Computed values

ZnZr₆N (P1̄), substitutional niobium on the zirconium site (Nb_Zr) (13-fold site), 1/18 substitution by PET-MAD-S 1.6 (machine-learned potential) -> ΔE_sub 0.54 eV